## BiO(NO₃) (bismuthyl nitrate) (space group Aem2), no spin
r2SCAN+rVV10 results
theoretical electronic band gap: 3.34 eV

## Be₁₅Tl₂Ge₁₅P₃₂ (space group P-4)
r2SCANh results
theoretical electronic band gap: 1.52 eV